[r2SCAN with HSE06 band edges] rhombohedral RbSn2(PO4)3 in R-3, antimony on the tin site, site 6c at 0 0 0.34 (remark: further charges may be stable): ZPL for capture of a valence-band hole (initial charge state -1) = 3.79 eV, reorganisation energy λ for hole capture by a centre of charge -1 = 1.38 eV, average phonon energy for hole capture in charge state -1 = 75 meV, classical activation barrier to radiationless hole capture at a centre of charge -1 = 1.05 eV, emission peak energy for radiative hole capture in charge state -1 = 2.41 eV, FWHM at 300 K of the luminescence from hole capture by a centre of charge -1 = 0.80 eV